First-principles data

We ran hybrid DFT (HSE06) on Be impurity on a mixed (Ga,In) site at the interface between TiN(001) and In₀.₅Ga₀.₅As(001) (1.44×10¹⁴ cm⁻²) (remark: the Fermi level reaches a band edge; an idealized interface; the same calculation in r2SCAN failed its lab check on Si and Ge) and found that its n-type Schottky barrier ΦBn is 0.72 eV and its hole Schottky barrier height is -0.09 eV. We ran r2SCAN+rVV10 on F-43m GaP(110) on P-4m2 AlInP2(100) [zincblende (110)], fit 3 and found that its interfacial separation energy per unit area is 1.25 J/m2, its minimum film–substrate interatomic distance is 2.23 Å and its potential step due to the interface dipole is 0.09 eV. We ran r2SCAN+rVV10 with HSE06 band edges on the Ga₂AsP(100) [zincblende (110)]/CuCl(110) heterojunction (remark: this method missed its lab check) and found that its VBO (Ga₂AsP − CuCl) is 0.59 eV and its CBO (Ga₂AsP − CuCl) is -0.02 eV. When Fm-3m NiSi2(110) on Fm-3m MgS(100) is calculated with r2SCAN+rVV10, the shortest distance across the interface is 2.77 Å and the interfacial dipole shift is 0.60 eV. We ran r2SCAN with HSE06 band edges on a largely disordered BaRu/a-Al₂O₃ gate stack, with 2 interfacial O atoms per nm² (remark: a learned potential made the glass; doubtful) and found that its p-type SBH is 5.32 eV. When a ZrTe(10-10) contact to V₂MoO₈(010) is calculated with r2SCAN+rVV10 with HSE06 band edges (remark: this method failed a lab check: a barrier's change between two metals on one substrate), the n-type SBH is 0.04 eV and the p-type SBH is 1.91 eV. When the Hf(0001)/Sb₂Te₃(0001) interface is calculated with r2SCAN+rVV10, the shortest distance across the interface is 2.79 Å and the interfacial dipole shift is -0.01 eV. When a Ta₃Co/a-HfSiO₄ gate stack is calculated with r2SCAN with HSE06 band edges (remark: a learned potential made the glass; doubtful), the p-type SBH is 4.616 eV. When the Cd(0001)/W₂B(101) (CuAl2 type) interface is calculated with r2SCAN+rVV10, the interfacial cleavage energy is 2.49 J/m2, the metal–substrate work of adhesion Wa (not exceeding 2σ_metal) is 0.92 J/m2, the wetting angle is 0 deg and the interfacial distance is 2.10 Å. When the MoSi₂(001)/Nb(110) interface is calculated with r2SCAN+rVV10, the work of separation (WoS) is 4.40 J/m2, the shortest distance across the interface is 2.41 Å and the ΔΦ (MoSi₂ relative to Nb) is -0.09 eV. When P4/nmm NaMgAs(001) on P4/nmm SrTiN2(001) is calculated with r2SCAN+rVV10, the work of separation (WoS) is 0.54 J/m2, the shortest distance across the interface is 2.43 Å and the interfacial dipole shift is 0.34 eV. We ran r2SCAN+rVV10 with HSE06 band edges on monolayer SnSe2 on PdTe2 (remark: this method failed a lab check: a barrier's change between two contacts, against spectra) and found that its n-type SBH is 0.211 eV and its p-type SBH is 1.224 eV.